{"formula": "MgSc₂Ir(110) slab", "sg": "P4/mmm, #123", "case": "4.4 Å film", "xc": "HSE06", "remark": "doubtful: it includes the strain energy of another functional's geometry", "surface formation energy [J/m²]": 1.19}
{"formula": "Ca₂GeS₄(001) slab", "sg": "Fddd, #70", "case": "11.3 Å film", "xc": "HSE06", "surface formation energy [J/m²]": 0.39}
{"formula": "YMn₂Ge₂(100) slab", "sg": "I4/mmm, #139", "case": "3.9 Å film", "xc": "PET-OMat-S (machine-learned potential)", "surface formation energy [J/m²]": 1.52}
{"formula": "VTlF₂(11-20) slab", "sg": "R-3m, #166", "case": "9.8 Å film", "xc": "PBEsol", "surface formation energy [J/m²]": 0.61}
{"formula": "V₂CS(11-20) slab", "sg": "R-3m, #166", "case": "9.1 Å film", "xc": "PBEsol", "surface formation energy [J/m²]": 2.35}
{"formula": "Rh₂O₃(II)", "case": "(100)-oriented surface, 14.5 Å film", "xc": "PBEsol", "surface formation energy [J/m²]": 1.53}
{"formula": "Fe₄Pt₃Ni(110) slab", "sg": "P4/mmm, #123", "case": "7.5 Å film", "xc": "PET-OMat-S (machine-learned potential)", "surface formation energy [J/m²]": 2.19}
{"formula": "PtPd₄(110) slab", "sg": "I4/m, #87", "case": "13.0 Å film", "xc": "r²SCAN+D3(BJ)-ATM+SOC", "remark": "doubtful: it includes the strain energy of another functional's geometry", "surface formation energy [J/m²]": 2.11}
{"formula": "CdO(100) slab", "sg": "I4/mcm, #140", "case": "7.6 Å film", "xc": "r²SCAN", "surface formation energy [J/m²]": 0.63, "lab value": "CdO (Fm-3m): mean surface energy 0.5 J/m² (rough surface enthalpy from heat of dissolution of powder, heat of solution calorimetry)"}
{"formula": "Ti₇Ni₆(10-11) slab", "sg": "R-3m, #166", "case": "8.2 Å film", "xc": "PBEsol", "surface formation energy [J/m²]": 2.56}
{"formula": "Zr₂N₂O(100) slab", "sg": "I4/mmm, #139", "case": "8.0 Å film", "xc": "r²SCAN+rVV10", "surface formation energy [J/m²]": 1.24}
{"formula": "SrAg₂GaSi(100) slab", "sg": "I4mm, #107", "case": "4.4 Å film", "xc": "vdW-DF2", "remark": "doubtful: it includes the strain energy of another functional's geometry", "surface formation energy [J/m²]": 0.76}